First-principles data

With DFT-r2SCAN, we obtain for V4W3 in I4/mmm (remark: metallic, and in good metals electrons carry most of the heat) a Pugh's ratio B/G of 5.24, a vl of 4.94 km s⁻¹, a transverse sound velocity of 1.93 km s⁻¹, an average sound velocity of 2.19 km s⁻¹, a θD of 268 K and a κ_min of 0.83 W/(m K). With DFT-r2SCAN, we obtain for VAlGe in P4/nmm, #129 (remark: metallic, and in good metals electrons carry most of the heat) a Pugh's ratio B/G of 2.05, a vl of 6.32 km s⁻¹, a transverse sound velocity of 3.44 km s⁻¹, an average sound velocity of 3.84 km s⁻¹, a θD of 460 K and a κ_min of 1.2 W/(m K). Calculations on CuZn2GaTe4 in I-42m with r²SCAN+rVV10 yield a Pugh's ratio B/G of 2.06, a vl of 3.93 km s⁻¹, a transverse sound velocity of 2.13 km s⁻¹, an average sound velocity of 2.38 km s⁻¹, a θD of 235 K and a κ_min of 0.50 W/(m K). With r²SCAN+rVV10, we obtain for Sr₂AuP in P2₁/m, #11 a Pugh's ratio B/G of 1.86, a vl of 3.69 km s⁻¹, a transverse sound velocity of 2.06 km s⁻¹, an average sound velocity of 2.30 km s⁻¹, a θD of 227 K and a κ_min of 0.48 W/(m K). With r²SCAN+rVV10, we obtain for GeSb4Te6S in P-3m1 a Pugh's ratio B/G of 1.53, a vl of 3.21 km s⁻¹, a transverse sound velocity of 1.90 km s⁻¹, an average sound velocity of 2.10 km s⁻¹, a θD of 201 K and a κ_min of 0.40 W/(m K). With DFT-r2SCAN, we obtain for BaNd₂CoS₅ in I4/mcm, #140 a Pugh's ratio B/G of 1.81, a vl of 4.78 km s⁻¹, a transverse sound velocity of 2.70 km s⁻¹, an average sound velocity of 3.00 km s⁻¹, a θD of 313 K and a κ_min of 0.69 W/(m K). Calculations on NiAs₂O₆ in P3̄1m, #162 with r²SCAN+U yield a Pugh's ratio B/G of 1.82, a vl of 7.26 km s⁻¹, a transverse sound velocity of 4.09 km s⁻¹, an average sound velocity of 4.55 km s⁻¹, a θD of 634 K and a κ_min of 1.9 W/(m K). With DFT-r2SCAN, we obtain for BiInSnO₆ in P4₂nm, #102 a Pugh's ratio B/G of 2.29, a vl of 5.99 km s⁻¹, a transverse sound velocity of 3.14 km s⁻¹, an average sound velocity of 3.52 km s⁻¹, a θD of 446 K and a κ_min of 1.2 W/(m K). Calculations on PtZn₈ in I4/mmm, #139 with DFT-r2SCAN (remark: metallic, and in good metals electrons carry most of the heat) yield a Pugh's ratio B/G of 3.50, a vl of 4.08 km s⁻¹, a transverse sound velocity of 1.86 km s⁻¹, an average sound velocity of 2.09 km s⁻¹, a θD of 259 K and a κ_min of 0.75 W/(m K). With DFT-r2SCAN, we obtain for Pd₅Pt in C2/m, #12 (remark: metallic, and in good metals electrons carry most of the heat) a Pugh's ratio B/G of 3.22, a vl of 4.57 km s⁻¹, a transverse sound velocity of 2.14 km s⁻¹, an average sound velocity of 2.41 km s⁻¹, a θD of 291 K and a κ_min of 0.81 W/(m K). With DFT-r2SCAN, we obtain for Sc₂C in R3̄m, #166 a Pugh's ratio B/G of 1.75, a vl of 6.86 km s⁻¹, a transverse sound velocity of 3.91 km s⁻¹, an average sound velocity of 4.34 km s⁻¹, a θD of 496 K and a κ_min of 1.2 W/(m K). With DFT-r2SCAN, we obtain for Y₂Ag₂SeS₃ in Cm, #8 a Pugh's ratio B/G of 2.17, a vl of 4.58 km s⁻¹, a transverse sound velocity of 2.45 km s⁻¹, an average sound velocity of 2.73 km s⁻¹, a θD of 288 K and a κ_min of 0.66 W/(m K). With DFT-r2SCAN, we obtain for Sc₄Zr₅ in I4/mmm, #139 (remark: metallic, and in good metals electrons carry most of the heat) a Pugh's ratio B/G of 2.17, a vl of 4.80 km s⁻¹, a transverse sound velocity of 2.57 km s⁻¹, an average sound velocity of 2.87 km s⁻¹, a θD of 297 K and a κ_min of 0.67 W/(m K). Calculations on Co₄RhGa₅ in P4/mmm, #123 with DFT-r2SCAN (remark: metallic, and in good metals electrons carry most of the heat) yield a Pugh's ratio B/G of 2.07, a vl of 5.75 km s⁻¹, a transverse sound velocity of 3.12 km s⁻¹, an average sound velocity of 3.48 km s⁻¹, a θD of 452 K and a κ_min of 1.3 W/(m K). With DFT-r2SCAN, we obtain for La₃Au₄Al₄ in Immm, #71 (remark: metallic, and in good metals electrons carry most of the heat) a Pugh's ratio B/G of 2.84, a vl of 3.90 km s⁻¹, a transverse sound velocity of 1.91 km s⁻¹, an average sound velocity of 2.14 km s⁻¹, a θD of 224 K and a κ_min of 0.53 W/(m K). With DFT-r2SCAN, we obtain for Hf3Ti4TaN8 in R-3m (remark: metallic, and in good metals electrons carry most of the heat) a Pugh's ratio B/G of 1.58, a vl of 7.20 km s⁻¹, a transverse sound velocity of 4.22 km s⁻¹, an average sound velocity of 4.67 km s⁻¹, a θD of 636 K and a κ_min of 1.8 W/(m K). Calculations on Cu2InAlS4 in I-42m with DFT-r2SCAN yield a Pugh's ratio B/G of 2.55, a vl of 5.45 km s⁻¹, a transverse sound velocity of 2.76 km s⁻¹, an average sound velocity of 3.10 km s⁻¹, a θD of 342 K and a κ_min of 0.84 W/(m K). Calculations on La₂RhIr₃Ga₄ in P4̄m2, #115 with DFT-r2SCAN (remark: metallic, and in good metals electrons carry most of the heat) yield a Pugh's ratio B/G of 3.65, a vl of 4.20 km s⁻¹, a transverse sound velocity of 1.88 km s⁻¹, an average sound velocity of 2.12 km s⁻¹, a θD of 237 K and a κ_min of 0.62 W/(m K). Calculations on ScHfCu₂Ge₂ in P3m1, #156 with DFT-r2SCAN (remark: metallic, and in good metals electrons carry most of the heat) yield a Pugh's ratio B/G of 1.63, a vl of 5.17 km s⁻¹, a transverse sound velocity of 3.01 km s⁻¹, an average sound velocity of 3.33 km s⁻¹, a θD of 394 K and a κ_min of 0.98 W/(m K). Calculations on HfZrSn in P6̄2m, #189 with DFT-r2SCAN (remark: metallic, and in good metals electrons carry most of the heat) yield a Pugh's ratio B/G of 2.04, a vl of 4.52 km s⁻¹, a transverse sound velocity of 2.46 km s⁻¹, an average sound velocity of 2.75 km s⁻¹, a θD of 289 K and a κ_min of 0.66 W/(m K). With DFT-r2SCAN, we obtain for Sc₂CuAu in Fm3̄m, #225 (remark: metallic, and in good metals electrons carry most of the heat) a Pugh's ratio B/G of 2.47, a vl of 4.56 km s⁻¹, a transverse sound velocity of 2.34 km s⁻¹, an average sound velocity of 2.62 km s⁻¹, a θD of 296 K and a κ_min of 0.74 W/(m K). With DFT-r2SCAN, we obtain for HoCr4Al8 in I4/mmm (remark: metallic, and in good metals electrons carry most of the heat) a Pugh's ratio B/G of 1.14, a vl of 6.77 km s⁻¹, a transverse sound velocity of 4.31 km s⁻¹, an average sound velocity of 4.74 km s⁻¹, a θD of 558 K and a κ_min of 1.3 W/(m K). Calculations on Mn2Ti3W(PO4)6 in R3 with r²SCAN+U yield a Pugh's ratio B/G of 2.36, a vl of 7.42 km s⁻¹, a transverse sound velocity of 3.86 km s⁻¹, an average sound velocity of 4.32 km s⁻¹, a θD of 552 K and a κ_min of 1.6 W/(m K). Calculations on YMg₄Pd₅ in P4/mmm, #123 with DFT-r2SCAN (remark: metallic, and in good metals electrons carry most of the heat) yield a Pugh's ratio B/G of 3.30, a vl of 4.41 km s⁻¹, a transverse sound velocity of 2.05 km s⁻¹, an average sound velocity of 2.31 km s⁻¹, a θD of 268 K and a κ_min of 0.72 W/(m K). Calculations on ThZn2 in P6/mmm with DFT-r2SCAN (remark: metallic, and in good metals electrons carry most of the heat) yield a Pugh's ratio B/G of 2.47, a vl of 3.63 km s⁻¹, a transverse sound velocity of 1.86 km s⁻¹, an average sound velocity of 2.09 km s⁻¹, a θD of 224 K and a κ_min of 0.53 W/(m K). With DFT-r2SCAN, we obtain for MnPd₆Al in P4/mmm, #123 (remark: metallic, and in good metals electrons carry most of the heat) a Pugh's ratio B/G of 3.35, a vl of 4.84 km s⁻¹, a transverse sound velocity of 2.24 km s⁻¹, an average sound velocity of 2.52 km s⁻¹, a θD of 307 K and a κ_min of 0.87 W/(m K). Calculations on NaHg₂ in P6/mmm, #191 with DFT-r2SCAN (remark: metallic, and in good metals electrons carry most of the heat) yield a Pugh's ratio B/G of 2.49, a vl of 2.15 km s⁻¹, a transverse sound velocity of 1.10 km s⁻¹, an average sound velocity of 1.23 km s⁻¹, a θD of 126 K and a κ_min of 0.29 W/(m K). Calculations on Pd₈Ge₂As in C2/m, #12 with DFT-r2SCAN (remark: metallic, and in good metals electrons carry most of the heat) yield a Pugh's ratio B/G of 4.91, a vl of 4.38 km s⁻¹, a transverse sound velocity of 1.76 km s⁻¹, an average sound velocity of 1.99 km s⁻¹, a θD of 239 K and a κ_min of 0.72 W/(m K). Calculations on Yb2Pd2In in P4/mbm with DFT-r2SCAN (remark: metallic, and in good metals electrons carry most of the heat) yield a Pugh's ratio B/G of 2.49, a vl of 3.39 km s⁻¹, a transverse sound velocity of 1.73 km s⁻¹, an average sound velocity of 1.94 km s⁻¹, a θD of 207 K and a κ_min of 0.49 W/(m K). Calculations on La2NiGa7 in P4mm with DFT-r2SCAN (remark: metallic, and in good metals electrons carry most of the heat) yield a Pugh's ratio B/G of 1.88, a vl of 4.49 km s⁻¹, a transverse sound velocity of 2.50 km s⁻¹, an average sound velocity of 2.79 km s⁻¹, a θD of 308 K and a κ_min of 0.73 W/(m K). With DFT-r2SCAN, we obtain for Hf2Cr3Al in R-3m (remark: metallic, and in good metals electrons carry most of the heat) a Pugh's ratio B/G of 1.40, a vl of 4.51 km s⁻¹, a transverse sound velocity of 2.73 km s⁻¹, an average sound velocity of 3.01 km s⁻¹, a θD of 350 K and a κ_min of 0.85 W/(m K). Calculations on ZrRh2IrB in P4/mmm with DFT-r2SCAN (remark: metallic, and in good metals electrons carry most of the heat) yield a Pugh's ratio B/G of 2.29, a vl of 5.76 km s⁻¹, a transverse sound velocity of 3.03 km s⁻¹, an average sound velocity of 3.38 km s⁻¹, a θD of 418 K and a κ_min of 1.1 W/(m K).